First-principles data

SiMe3Cl adsorbed on aminated monoclinic HfO2(001), with 3.8 bridging NH2 and 3.8 bridging OH per nm² (coverage 0.95 per nm², intact) was studied in r2SCAN+rVV10 (remark: the surface is metastable, as it has a lower form; at best metastable, as a reacted form is lower in r2SCAN+rVV10), where its surface deformation energy equals 0.02 eV, its adsorbate contribution to the deformation energy equals 0.02 eV, its E_int between the deformed adsorbate and surface equals -0.58 eV and its nonlocal correlation contribution to the adsorption energy (dispersion) equals -0.35 eV. Ni(CO)4/α-cristobalite SiO2(101), single-silanol density 4.9 nm⁻² (0.61 intact molecules per nm²) was studied in r2SCAN+rVV10, where its surface deformation energy equals 0.08 eV, its adsorbate contribution to the deformation energy equals 0.01 eV, its E_int between the deformed adsorbate and surface equals -0.59 eV and its nonlocal correlation contribution to the adsorption energy (dispersion) equals -0.30 eV. Within r2SCAN+rVV10, B2H6 on Si(111) whose top Si atoms each carry one H (0.87 intact molecules per nm²) is found to have a surface deformation energy of 0.00 eV, an adsorbate contribution to the deformation energy of 0.00 eV, an E_int between the deformed adsorbate and surface of -0.15 eV and a nonlocal correlation contribution to the adsorption energy (dispersion) of -0.12 eV.